We ran PBE on AlInO3 (No. 194) and found that its mean atomic volume is 11.3 Å3/atom.